When ordered Zr0.75Ti0.25N (space group Pm-3m) is calculated with r²SCAN, the density is 6.80 g/cm³, the energy above competing phases is 62 meV/atom, the cohesive energy is 6.99 eV/atom and the states at Fermi level is 0.39 per eV per atom.
When Ag2CdS3SeSi (space group Pc) is calculated with HSE06, the calculated least direct gap is 2.37 eV, the calculated band gap with spin-orbit coupling is 2.35 eV, the density is 4.72 g/cm³ and the energy above competing phases is 16 meV/atom.
We ran r²SCAN on BiPd7Sb16Sm8 (space group I-4m2) and found that its shear modulus is 31 GPa and its Young's modulus is 83 GPa.
We ran r²SCAN on BHf3N3Zr (space group Pm-3m) and found that its volume is 12.2 Å³ per atom.